Computed values

According to r2SCAN, the vacancy-manganese pair (v_Ga–Mn_Ga) in wurtzite gallium nitride [P63mc, #186] (total spin moment of 1 μB in the +2 charge state and 2 μB in the +1 charge state) (remark: the spin is unsure; may be a broken-symmetry spin state; such values missed their lab check) has a relaxation energy (charge +2, from the geometry of charge +1) of 0.46 eV, a Huang Rhys factor (charge +2, from the geometry of charge +1) of 12, an effective phonon energy (charge +2, along the +2/+1 configuration coordinate) of 31 meV, a relaxation energy (charge +1, from the geometry of charge +2) of 0.44 eV, a Huang Rhys factor (charge +1, from the geometry of charge +2) of 11 and an effective phonon energy (charge +1, along the +2/+1 configuration coordinate) of 31 meV.
At the HSE06 level, a zirconium-for-silicon substitution (Zr_Si) in beta-silicon nitride (total spin moment of 0 μB in the 0 charge state and 1 μB in the -1 charge state) (remark: such values missed their lab check) shows a relaxation energy (charge 0, from the geometry of charge -1) of 0.89 eV, a Huang Rhys factor (charge 0, from the geometry of charge -1) of 18, an effective phonon energy (charge 0, along the 0/-1 configuration coordinate) of 42 meV, a relaxation energy (charge -1, from the geometry of charge 0) of 0.78 eV, a Huang Rhys factor (charge -1, from the geometry of charge 0) of 16 and an effective phonon energy (charge -1, along the 0/-1 configuration coordinate) of 40 meV.
At the HSE06 level, B on Ge's site next to a vacancy of Si in zinc-blende SiGe [F-43m] (an ordered alloy, net spin 2 μB at charge -1 and 1 μB at charge -2) (remark: the spin is unsure; the pair isn't bound at some charges; such values missed their lab check) shows a relaxation energy (charge -1, from the geometry of charge -2) of 0.17 eV, a Huang Rhys factor (charge -1, from the geometry of charge -2) of 12, an effective phonon energy (charge -1, along the -1/-2 configuration coordinate) of 14 meV, a relaxation energy (charge -2, from the geometry of charge -1) of 0.15 eV, a Huang Rhys factor (charge -2, from the geometry of charge -1) of 11 and an effective phonon energy (charge -2, along the -1/-2 configuration coordinate) of 13 meV.
According to DD-r2SCAN, N on O's site in monoclinic HfO2 [P21/c] (on the O site with 3 Hf neighbours at a mean 2.08 Å, net spin 0 μB at charge +5 and 1 μB at charge +4) (remark: it has rearranged away from the named sites; an unsure charge correction; such values missed their lab check) has a relaxation energy (charge +5, from the geometry of charge +4) of 1.41 eV, a Huang Rhys factor (charge +5, from the geometry of charge +4) of 36, an effective phonon energy (charge +5, along the +5/+4 configuration coordinate) of 35 meV, a relaxation energy (charge +4, from the geometry of charge +5) of 1.52 eV, a Huang Rhys factor (charge +4, from the geometry of charge +5) of 36 and an effective phonon energy (charge +4, along the +5/+4 configuration coordinate) of 38 meV.